Simulation summary

Compound, System, Method, Remark, Result
a-Si4O5N2, "reaction Si-N + HBr → Si-Br + H-N of one molecule with one Si-N bond, at one 1.73 Å bond picked as typical, with the attacked Si bonded to 2 O and 2 N, and the leaving N to 3 Si at angles of 123° and 125° to the bond", r²SCAN+rVV10, a learned potential made the glass; the attacked bond doesn't fully break, ΔZPE of reaction (vs. free molecule + bare glass) 0.17 eV
solid Mn2(C8H6)(CO)6 (C8H6 has SMILES C1=CC2=CC=CC2=C1), "molecular crystal, space group P-1, 1 formula unit per primitive cell", rev-vdW-DF2, -, average length of the Mn–C bonds 2.023 Å; shortest O···H contact between neighbouring molecules 2.47 Å; shortest O···C contact between neighbouring molecules 3.09 Å; shortest C···H contact between neighbouring molecules 2.99 Å; shortest Mn···O contact between neighbouring molecules 4.21 Å
short-circuited TaN(111)/Pca2_1-Hf0.5Zr0.5O2(001)/TaN(111) heterostructure with each electrode terminated by its Ta plane, "8 cation planes thick, ordered alloy, rock-salt TaN strained to fit the film, abrupt single-domain model, polarization counted from cubic fluorite, with 1/2 F added for each outermost cation at its top interface, polarized toward the top interface", LDA on r²SCAN+rVV10 geometries, not checked against measurements; an electrode reconstructed; an electrode reconstructed in the reference capacitor, top-interface n-type SBH change from its stoichiometric value -0.87 eV
gaseous RuHF(CO)4, -, ωB97X-D3(BJ), -, dipole moment μ 3.57 D